DFT results

- a-SiO2 (4.1 OH/nm²), bis(ethylcyclopentadienyl)ruthenium adsorbed on a full inhibitor layer of butyl(dimethylamino)dimethylsilane (bound by SiMe2(nBu)(NMe2) + H* → SiC6H15* + C2H7N; 2.1 per nm²), less one molecule per cell,, 1.45 nm² cell: transition-state theory on rev-vdW-DF2//r²SCAN+rVV10 (remark: not checked against measurements; one patch of a glass that a learned potential made; the slab has a lower form; with estimated vibrations) Arrhenius desorption activation energy of the intact molecule at 250 °C 0.89 eV, log10 of the first-order rate constant for molecular desorption in s⁻¹ at 150 °C 7.6, log10 of the first-order rate constant for molecular desorption in s⁻¹ at 250 °C 9.7, log10 of the first-order rate constant for molecular desorption in s⁻¹ at 350 °C 11.0